{"formula": "trigonal Sc2GeSb2Te7", "sg": "P-3m1", "case": "substitutional As impurity at the Te site (AsTe) (next to 3 Sc), 1 in every 21 substituted", "xc": "r2SCAN+rVV10+SOC", "remark": "doubtful", "substitution energy [eV]": 1.23}
{"formula": "rhombohedral TaMoS3Se", "sg": "R3m", "case": "substitutional Te impurity at the Se site (TeSe), 1 in every 4 substituted", "xc": "OFR2", "remark": "doubtful: it includes the strain energy of another functional's geometry", "substitution energy [eV]": 0.72}
{"formula": "half-Heusler LiAlSi", "case": "substitutional Ge impurity at the Si site (GeSi), 1 in every 16 substituted", "xc": "DFT-HSE06", "remark": "doubtful: it includes the strain energy of another functional's geometry", "substitution energy [eV]": -0.27}
{"formula": "Rh7Co", "sg": "Fm-3m", "case": "Ni substituting for Co, 1 in 4", "xc": "DFT-r2SCAN", "remark": "not the ground state", "substitution energy [eV]": 0.03}
{"formula": "tetragonal AlAs (aluminum arsenide)", "sg": "P4_2/mnm", "case": "substitutional Sn impurity at the As site (SnAs), 1 in every 16 substituted", "xc": "DFT-r2SCAN", "substitution energy [eV]": 2.74}
{"formula": "A15 trichromium silicide", "case": "substitutional Hf impurity at the Cr site (HfCr), 1 in every 24 substituted", "xc": "DFT-PBEsol", "substitution energy [eV]": 1.25}
{"formula": "tetragonal Rb2N3I", "sg": "P4/mbm", "case": "substitutional As impurity at the N site (AsN) (5-fold site), 1 in every 12 substituted", "xc": "r2SCAN+D3(BJ)-ATM", "substitution energy [eV]": 1.26}
{"formula": "monoclinic Ag2Ga2S3Te", "sg": "C2", "case": "substitutional Br impurity at the S site (BrS) (site 1 of 2), 1 in every 12 substituted", "xc": "DFT (LDA)", "remark": "doubtful: it includes the strain energy of another functional's geometry", "substitution energy [eV]": 0.97}
{"formula": "monoclinic Hf2ZrTaS8", "sg": "Cm", "case": "substitutional As impurity at the S site (AsS) (site 6 of 8), 1 in every 16 substituted", "xc": "OFR2", "remark": "doubtful: it includes the strain energy of another functional's geometry", "substitution energy [eV]": 1.81}
{"formula": "Li2TiTeO6", "sg": "R3", "case": "Pb substituting for Li (3-fold site), 1 in 8", "xc": "DFT-r2SCAN", "substitution energy [eV]": 4.64}
{"formula": "tetragonal Sc2Pt8As", "sg": "P4/mmm", "case": "substitutional Ge impurity at the As site (GeAs), 1 in every 4 substituted", "xc": "DFT-PBEsol", "substitution energy [eV]": -0.41}
{"formula": "V4ZnGeC2", "sg": "P-6m2", "case": "S substituting for C, 1 in 8", "xc": "DFT-r2SCAN", "substitution energy [eV]": 1.16}
{"formula": "L12 NbRu3", "sg": "Pm-3m", "case": "substitutional Pt impurity at the Ru site (PtRu), 1 in every 24 substituted", "xc": "PET-MAD-S 1.6 (machine-learned potential)", "substitution energy [eV]": -1.21}
{"formula": "LaAlGeO5", "sg": "C2/c", "case": "N substituting for O (3-fold site), 1 in 20", "xc": "r2SCAN+D3(BJ)", "substitution energy [eV]": 5.48}
{"formula": "orthorhombic Y3ZrAs4", "sg": "Cmmm", "case": "substitutional P impurity at the As site (PAs) (next to 4 Y and 2 Zr), 1 in every 16 substituted", "xc": "MS0", "remark": "doubtful: it includes the strain energy of another functional's geometry", "substitution energy [eV]": -0.21}
{"formula": "hexagonal Ti5Si3 (pentatitanium trisilicide)", "sg": "P6_3/mcm", "case": "substitutional Hf impurity at the Ti site (HfTi) (8-fold site), 1 in every 30 substituted", "xc": "vdW-DF2", "remark": "doubtful: it includes the strain energy of another functional's geometry", "substitution energy [eV]": 0.67}
{"formula": "A15 Ti3Ir", "sg": "Pm-3n", "case": "Bi substituting for Ti, 1 in 24", "xc": "DFT-r2SCAN", "substitution energy [eV]": 1.01}
{"formula": "trigonal BaY2S3", "sg": "P-3m1", "case": "substitutional Sc impurity at the Y site (ScY), 1 in every 8 substituted", "xc": "r2SCAN+SOC", "remark": "doubtful: it includes the strain energy of another functional's geometry", "substitution energy [eV]": 0.61}
{"formula": "monoclinic Sr4GaBi", "sg": "C2/c", "case": "substitutional Ge impurity at the Bi site (GeBi), 1 in every 4 substituted", "xc": "PET-OMat-S (machine-learned potential)", "substitution energy [eV]": 0.81}
{"formula": "tetragonal ScPd5As", "sg": "P4/mmm", "case": "substitutional Ga impurity at the As site (GaAs), 1 in every 4 substituted", "xc": "r2SCAN-L", "remark": "doubtful: it includes the strain energy of another functional's geometry", "substitution energy [eV]": -0.55}
{"formula": "AlB2-type MgB2", "sg": "P6/mmm", "case": "Ti substituting for Mg, 1 in 8", "xc": "PET-OMat-S (machine-learned potential)", "substitution energy [eV]": -2.24}
{"formula": "AlB2-type vanadium diboride", "sg": "P6/mmm", "case": "substitutional Ta impurity at the vanadium site (Ta_V), 1 in every 8 substituted", "xc": "DFT (LDA)", "remark": "doubtful: it includes the strain energy of another functional's geometry", "substitution energy [eV]": 0.51}
{"formula": "rhombohedral CsIF6 (cesium hexafluoroiodate(V))", "sg": "R-3", "case": "substitutional O impurity at the F site (OF), 1 in every 18 substituted", "xc": "DFT-r2SCAN", "substitution energy [eV]": 2.02}
{"formula": "bixbyite indium sesquioxide", "case": "substitutional Y impurity at the In site (YIn) (site 2 of 2), 1 in every 16 substituted", "xc": "DFT-PBEsol", "substitution energy [eV]": -4.70}
{"formula": "stibnite antimony(III) sulfide", "case": "substitutional Se impurity at the S site (SeS) (2-fold site), 1 in every 24 substituted", "xc": "r2SCAN-L", "remark": "doubtful: it includes the strain energy of another functional's geometry", "substitution energy [eV]": 0.11}
{"formula": "orthorhombic Ca2Cu4AlGe3", "sg": "C222", "case": "substitutional Au impurity at the Cu site (AuCu) (site 3 of 3), 1 in every 12 substituted", "xc": "AM05", "remark": "doubtful: it includes the strain energy of another functional's geometry", "substitution energy [eV]": -0.54}
{"formula": "OsHCl6", "sg": "C2/m", "case": "Ir substituting for Os, 1 in 4", "xc": "DFT-HSE06", "remark": "doubtful: it includes the strain energy of another functional's geometry", "substitution energy [eV]": 0.81}
{"formula": "monoclinic In4AlPSb4", "sg": "Cm", "case": "substitutional Sn impurity at the In site (SnIn) (site 2 of 4), 1 in every 12 substituted", "xc": "DFT-r2SCAN", "substitution energy [eV]": 1.07}
{"formula": "monoclinic Pb7S3Se4", "sg": "Cm", "case": "substitutional Te impurity at the Se site (TeSe) (site 1 of 4), 1 in every 12 substituted", "xc": "vdW-DF-C09", "remark": "doubtful: it includes the strain energy of another functional's geometry", "substitution energy [eV]": 0.58}
{"formula": "Ti2AlC MAX phase", "case": "substitutional Ge impurity at the C site (GeC), 1 in every 8 substituted", "xc": "DFT (LDA)", "remark": "doubtful: it includes the strain energy of another functional's geometry", "substitution energy [eV]": 3.90}
{"formula": "Ag5SbS4", "sg": "Cmc21", "case": "Pb substituting for Sb, 1 in 4", "xc": "optB88-vdW", "remark": "doubtful: it includes the strain energy of another functional's geometry", "substitution energy [eV]": -0.03}
{"formula": "trigonal HfCo2NiSi5", "sg": "P3m1", "case": "substitutional Ga impurity at the Si site (GaSi) (site 5 of 5), 1 in every 20 substituted", "xc": "SevenNet-0 (machine-learned potential)", "substitution energy [eV]": 0.07}